CaAu$_{11}$Sn [C2/m, No. 12] by DFT (r2SCAN) => mean net atomic charge of Ca from Bader analysis 1.54 e, mean net atomic charge of Au from Bader analysis -0.22 e, mean net atomic charge of Sn from Bader analysis 0.88 e
Sc2Pd4GaSi [Amm2] by DFT (r2SCAN) => mean net atomic charge of Sc from Bader analysis 1.65 e, mean net atomic charge of Pd from Bader analysis -0.94 e, mean net atomic charge of Ga from Bader analysis 0.15 e, mean net atomic charge of Si from Bader analysis 0.29 e